First-principles data

r2SCAN gives YWN3 (Cmcm) a theoretical band gap of 1.46 eV. r2SCAN predicts that Ba2Mn2OSe2F2 (I4/mmm) has a theoretical band gap of 1.45 eV. r2SCAN predicts that calcium acid pyrophosphate (C2/c, no. 15) has a theoretical band gap of 6.53 eV. r2SCAN gives InAg7 (Fm-3m, no. 225) a theoretical band gap of 0.00 eV. r2SCAN gives K2TiSi6O15 (P-1) a theoretical band gap of 3.89 eV. r2SCAN+rVV10 predicts that Mg2CaSb2 (P-3m1, no. 164) has a theoretical band gap of 1.14 eV. r2SCAN gives BaAgF6 (R-3m) a theoretical band gap of 0.00 eV. r2SCAN+U predicts that MnFeF5·2H2O (Imma, no. 74) has a theoretical band gap of 1.59 eV. r2SCAN predicts that vanadium monosulfide (P6_3/mmc, no. 194) has a theoretical band gap of 1.20 eV. r2SCAN+U predicts that NiAg3F7 (C2/m, no. 12) has a theoretical band gap of 0.05 eV. r2SCAN+rVV10 gives barium oxide (P6_3/mmc, no. 194) a theoretical band gap of 2.39 eV. In the lab, BaO (phase not stated) shows a band gap of 3.8 eV (123 to 303 K). r2SCAN predicts that lead titanate (P2_1/m, no. 11) has a theoretical band gap of 3.39 eV.